[r2SCAN molecular dynamics] initially bare monoclinic HfO2(-111), then modified (O replaced by 2 F: 10.7 per nm²), recoil ejection of HfF5 from the surface, kick along the outward normal to the group HfF5 as a whole with ligands that it shared with its neighbours, which has 2 Hf-F and 3 F-Hf bonds to the surface and whose Hf lies 1.89 Å below the highest atom, 1.31 nm² cell at 0 K (remark: not checked against measurements): estimated outward kinetic energy of the ejected HfF4 after a recoil of 9.723 eV = 1.74 eV, estimated outward kinetic energy of the ejected HfF4 after a recoil of 11.86 eV = 4.20 eV, estimated outward kinetic energy of the ejected HfF4 after a recoil of 19.76 eV = 11.86 eV
[HSE06 (relaxed in HSE06) + transition-state theory with r2SCAN prefactors] an O vacancy in amorphous In-Ga-Sn-Zn oxide (In:Ga:Sn:Zn = 2:1:1:2), mean over sites (remark: a learned potential made the glass; not checked against measurements; leaves out hops that are too fast for the theory, which lowers the mean): log10 of the vacancy jump rate in Hz at 100 °C, lowest-barrier jump, charge state +2 = 4.5, log10 of the vacancy jump rate in Hz at 250 °C, lowest-barrier jump, charge state +2 = 6.8, log10 of the vacancy jump rate in Hz at 400 °C, lowest-barrier jump, charge state +2 = 8.1
[r2SCAN+rVV10//rev-vdW-DF2] formation of (CH3)3CNH* and H* from (CH3)3CNH2* on the Mo(110) slab with Cp preadsorbed at a surface density of 2.3 nm⁻², surface cell area 1.75 nm² (remark: the same calculation in rev-vdW-DF2 missed its lab check on clean surfaces' barriers; the clean surface's cell may differ in width): transition-state energy relative to that on the clean surface, both referenced to the gas phase = 0.40 eV
[RPBE on rescaled r2SCAN geometries] Ni3Al (Pm-3m, No. 221), one Br atom captured by the Ni monovacancy, Br with 8 Ni and 4 Al neighbors, incl. Ni vacancy formation, μ_Br from HBr with H2 as product, μ_Ni from pure Ni (remark: not checked against measurements; run without spin, though r2SCAN would give the crystal moments): solution energy without ZPE correction = 3.33 eV, impurity solution energy after r2SCAN zero-point correction = 3.33 eV
[rev-vdW-DF2] RhCl(CO)2* on Si-terminated RhSi(011) (MnP prototype, b < a < c) at a preadsorbed Rh coverage of 20.2 nm⁻², surface cell area 1.58 nm² (remark: the surface itself rearranges; an adsorbed state may be short-lived; it may split as it lands): net Bader charge of the adsorbate = -0.75 e, Δφ on adsorption = 0.49 eV, highest harmonic vibrational frequency of the adsorbate = 1812 cm^-1
[r2SCAN+rVV10] (110)-oriented InAs with a clean surface, etch step *InBr + Br2(g) → *InBr-Br + Br (on 1 As), where Br is shared with In (Br2 splitting its Br-Br bond; once the site has reacted with 1 Br2), 1.57 nm² surface cell (remark: other bonds change too; the product isn't quite the equation's): zero-point contribution to the reaction energy, referenced to the separated reactants and taken to the product = 0.01 eV
[r2SCAN ΔSCF on r2SCAN+rVV10 geometries] clean (10-10)-oriented GaN surface, F atom (bonded to Mo; F-Mo 1.82 Å; one of 2 alike) of intact adsorbed MoF6, coverage 1.01 × 10¹⁴ cm⁻² (remark: not checked against measurements): initial-state component of the F 1s binding energy shift with respect to F bound to Mo in gaseous MoF6 = -1.12 eV
[r2SCAN ΔSCF on r2SCAN+rVV10 geometries] adsorbate-free Cu(111), surface Cu atom (bonded to 9 Cu, and to Si of the adsorbate; level with the adsorbate-free surface's top heavy atom) beside intact adsorbed SiCl3, coverage 1.14 × 10¹⁴ cm⁻² (remark: its lab check passed, but had no case like this): Cu 2p3/2 core-level binding energy (CLBE, Fermi-level reference, aligned to one measured peak) = 933.23 eV, E_B(Cu 2p3/2) − E_B(substrate Cu 2p3/2) = 0.43 eV, Cu 2p3/2 XPS shift due to initial-state effects, measured from the substrate's own peak = 0.61 eV, final-state relaxation term in BE(Cu 2p3/2) − BE(substrate Cu 2p3/2) = -0.18 eV